Calculated properties

With r2SCAN+rVV10, we obtain for SrO-terminated tetragonal SrTiO3 (001), bare before modification, with 5.0 O/nm² substituted by 2 Cl each (lateral cell area of 1.21 nm²) (remark: a rebuilt layer, which a real surface needn't reach) a mean Bader charge (added Cl bonded to 3 Sr and 1 Ti) of -0.77 e, a mean Cl-Ti bond length (added Cl bonded to 3 Sr and 1 Ti) of 2.648 Å and a mean Cl-Sr bond length (added Cl bonded to 3 Sr and 1 Ti) of 2.900 Å.

With r2SCAN+rVV10, we obtain for Si–Co–Si-terminated CoSi2(111) dosed from the pristine state to 0.9 adsorbed S per nm² (lateral cell area of 1.10 nm²) a mean Bader charge (added S bonded to 1 Co and 1 Si) of -0.97 e, a mean S-Co bond length (added S bonded to 1 Co and 1 Si) of 2.265 Å and a mean S-Si bond length (added S bonded to 1 Co and 1 Si) of 2.098 Å.